Computed values

We ran r²SCAN+rVV10 on wurtzite GaN with Be on 2.08% of the cation sites and O on 2.08% of the anion sites (stress-free, one quasi-random Ga47BeN47O cell) and found that its effective coordination number of Ga is 4.0, its mean bond length of Ga is 1.942 Å, its effective coordination number of Be is 3.1, its mean bond length of Be is 1.737 Å, its effective coordination number of N is 4.0 and its mean bond length of N is 1.937 Å.

We ran rev-vdW-DF2 on CH3CH2CH2 on Al-terminated Al3Ta(110) and found that its net Bader charge on the adsorbate is -0.74 e, its work function change on adsorption (one adsorbate per 1.4 nm²) is 0.14 eV and its highest harmonic wavenumber of the adsorbate is 2992 cm-1.

We ran LAK + defect scattering theory on the Pb_{Rh} defect in rhodium metal (Fm-3m) and found that its residual resistivity in the dilute limit is 3.39 μΩ cm per at.%.

When an O atom (bonded to 2 Si at 1.58 to 1.82 Å with an angle of 89°; 2.4 Å from the defect's centre; 2.3 Å into the amorphous SiO2 from the interface) at interstitial O (charge -2; 4.1 Å into the amorphous SiO2 from the interface) in a stack of orthorhombic HfO2(100) on amorphous SiO2 is calculated with HSE06 ΔSCF (remark: atoms' shifts narrowly missed their lab check; one small model of the interface; atoms move off their sites; includes this model's interface dipole; not converged with the cell's size), the core-level O 1s binding-energy shift (relative to the mean line inside the orthorhombic HfO2 without the defect) is -1.26 eV.

When CH3C(CH3)N adsorbed on Si-terminated NiSi2(111) is calculated with r²SCAN+rVV10//rev-vdW-DF2 (remark: the same calculation in rev-vdW-DF2 missed its lab check), the formation energy (against CH4(g), NH3(g) and H2(g)) is 2.55 eV.

We ran HSE06 on r²SCAN+rVV10 geometries on wurtzite AlN doped with 4.17% Dy on the cation sites (stress-free, one quasi-random Al46Dy2N48 cell, lowest unconstrained path found for polarization reversal in 48 formula units) (remark: 4f levels left out) and found that its computed band gap (at the transition state) is 4.83 eV.

When a single gas-phase pair of neutral Ne and Pt atoms (lowest electronic state found, relative to the separate atoms) is calculated with scalar-relativistic LDA (remark: not checked against measurements), the interaction energy (0.6 Å apart) is 632.1 eV, the interaction energy (0.7 Å apart) is 364.4 eV and the interaction energy (0.8 Å apart) is 219.5 eV.

When Rh2Si (Pnma) (0.2 at.% excess Si) is calculated with PBEsol + transition-state theory with r²SCAN vibrations (remark: the same calculation in r2SCAN missed its lab check on diffusion in compounds; a lower path may exist), the Arrhenius activation energy at 300 °C of the net-transport (not tracer) diffusivity of whole formula units (along a) is 2.36 eV, the log10 of the net-transport (not tracer) diffusivity of whole formula units in cm²/s at 100 °C (along a) is -34.6, the log10 of the net-transport (not tracer) diffusivity of whole formula units in cm²/s at 300 °C (along a) is -23.5 and the log10 of the net-transport (not tracer) diffusivity of whole formula units in cm²/s at 400 °C (along a) is -20.4.

We ran r²SCAN+rVV10 with HSE06 band edges on the Ni_{i} defect in zinc-blende gallium antimonide (F-43m) (with the pure elements as reservoirs) (remark: an unsure finite-size correction; a lower state may be missing; not checked against measurements) and found that its formation energy with Fermi level in mid gap is 1.43 eV and its most stable charge with Fermi level in mid gap is 0.00 e.

When the reaction CH3CH(CH3)O* → CH3C(CH3)O* + H* on Al-terminated γ-TiAl(110) is calculated with RPBE//rev-vdW-DF2, the activation barrier from the adsorbed reactant is 1.98 eV.

When the reaction Mo(cht)(CO)3 → Mo(cht)(CO)2* + CO* (Mo(cht)(CO)3 = tricarbonyl(cycloheptatriene)molybdenum) on bare W(110) surface (1.13 nm² cell) is calculated with rev-vdW-DF2//r²SCAN+rVV10 (remark: r2SCAN+rVV10 missed its lab check on barriers), the transition-state energy (relative to the separated reactants) is -5.22 eV.

When Pca2₁ ZrO2 with an uncompensated oxygen-vacancy concentration of 3.12% of the O sublattice ((111) film at 0% biaxial strain, Zr32O62 cell, single domain, axis 1 the long one and 3 along the polarization as counted from fluorite) is calculated with DFT-LDA (remark: not checked against measurements), the elastic constant C11 is 393 GPa, the elastic constant C22 is 374 GPa, the elastic constant C33 is 326 GPa, the elastic constant C23 is 123 GPa, the elastic constant C13 is 125 GPa and the elastic constant C12 is 167 GPa.

We ran ωB97M-V//r²SCAN+rVV10 on aniline adsorbed on bare rutile TiO2(110) (coverage 0.87 per nm², intact) (remark: depends on the slab's thickness) and found that its adsorption energy (negative if bound) is -1.88 eV.

When the gas-phase dissociative electron attachment e⁻ + MoO(NMe2)2 → Mo(NMe2)2 + O⁻ is calculated with ωB97M-V//ωB97X-D3(BJ) (remark: not checked against measurements), the thermochemical threshold energy at 0 K is 5.25 eV.

When a Zn atom (bonded to 4 O; 3.18 Å from the defect) at interstitial H (charge -1; as a hydroxyl; nearest metals In at 2.5 Å, In at 2.6 Å, Zn at 2.6 Å, Zn at 2.7 Å and In at 2.9 Å) in amorphous mixed oxide of indium, gallium and zinc in the atomic proportions 5:1:6 is calculated with r²SCAN (remark: such values missed their lab check; a learned potential made the glass; it may ionize in a larger cell; metals trap two of the electrons, and in HSE06 such forms are almost never as stable as charge +1; includes a lasting rearrangement of the glass; the sign means little, as η is near 1), the quadrupole coupling C_Q of ⁶⁷Zn is -27.3 MHz and the field-gradient asymmetry η is 0.96.

We ran ωB97M-V//ωB97X-D3(BJ) on the gas-phase ion-pair formation e⁻ + CoF2Cl → CoF2⁺ + Cl⁻ + e⁻ (remark: not checked against measurements) and found that its thermochemical threshold energy at 0 K is 9.54 eV.

We ran HSE06 on r²SCAN+rVV10 geometries on calcium-doped tetragonal Hf0.5Zr0.5O2 (space group P42/nmc) with Ca on 9.38% of its cation sites and compensating vacancies on 4.69% of its O sites (stress-free, one quasi-random Zr15Hf14Ca3O61 cell) (remark: not checked against measurements; the tetragonal cell is distorted, and is tetragonal only on average; nearer to cubic than to tetragonal) and found that its computed band gap (counting any defect levels) is 5.36 eV.

We ran PBE0-D3(BJ)//ωB97X-D3(BJ) on the gas-phase dissociative electron attachment e⁻ + InMe(NHtBu) → In(NHtBu) + CH3⁻ (remark: not checked against measurements) and found that its thermochemical threshold energy at 0 K is 0.87 eV.

We ran r²SCAN+rVV10 on Co grown pseudomorphically on Cu(111) (remark: this method missed its lab check on wetting) and found that its binding energy per atom of the first monolayer against free atoms (positive if bound) is 4.44 eV and its energy per atom to bury the first monolayer under the substrate's top layer is -0.17 eV.

When the etch step (*O)2(*SiH)SiH + H2O2(g) → (*O)2SiH(OH) + *SiH(OH) (H2O2 breaking the Si-Si dimer bond; O inserted in two of its back bonds) on Si(100)-(2×1) passivated with one H per dimer atom (two per dimer) (1.18 nm² cell) is calculated with HSE06-D3(BJ)//r²SCAN+rVV10 with a CCSD(T) cluster correction (remark: not checked against measurements), the adsorption energy before reaction (negative if bound) is -0.29 eV and the reaction energy (from the separated reactants to the product) is -6.14 eV.

We ran BEEF-vdW on rev-vdW-DF2 geometries on an ordered monolayer of the phosphonic acid C8H19O3P (R-PO(OH)2 → RPO3H* + ½ H2, R = octyl) on bare Ir(111) (4.49 molecules per nm², 2 per cell) (remark: this kind of calculation missed its lab check; such changes were mostly too negative) and found that its change in work function on coating is -2.24 eV.

When a peroxide-type STH defect (q = +2) in a-InGaZnO (In/Ga/Zn = 2/1/2) (on atoms within a few Å of an O site at the top of the valence band, originally bonded to In at 2.06 Å, In at 2.08 Å, Zn at 2.09 Å, Zn at 2.20 Å) is calculated with DD-PBE0 (remark: a learned potential made the glass; not checked against measurements, and a related check on crystals missed; one site in one model), the transition level below conduction band (+2/0) is 2.01 eV and the transition level above valence band (+2/0) is 1.09 eV.

When HF attack on Si(OH)3-CH2SiH3 (a cluster representing SiC or SiCO) in water leading to Si–C cleavage (3 further explicit waters, etchant at 1 mol/L, dissociative path) is calculated with ωB97M-V/C-PCM//B3LYP-D4 (remark: this method missed its lab check; the change with temperature is unreliable), the log10 of the Eyring rate per bond in s⁻¹ (80 °C, 1 mol/L of etchant) is -12.5.

We ran PBE0-D3(BJ) on the gas-phase reaction VO(OEt)3 → VO(OEt)2 + OEt and found that its V-O distance to the leaving ligand in the reactant is 1.756 Å, its total Wiberg-Mayer bond order to the leaving ligand is 0.93, its relaxed force constant of the bond that breaks is 403 N/m, its Bader charge on the leaving ligand in the reactant is -0.49 e and its electronic dissociation energy to unrelaxed fragments is 389 kJ/mol.